Computed values

clean RuAl(110), surface Ru atom (bonded to 6 Al and 4 Ru, and to F of the adsorbate; level with the adsorbate-free surface's top heavy atom) beside reacted CF (split into C (on Al and Ru) and F (on Al and Ru)), coverage 1.00 per nm² / r2SCAN+rVV10 (remark: other products may be lower) / shortest Ru–Al bond 2.49 Å / longest Ru-Al bond distance 2.70 Å / minimum Ru–Ru bond length 2.87 Å / longest Ru-Ru bond distance 3.01 Å / substrate–adsorbate bond distance d(Ru–F) 2.43 Å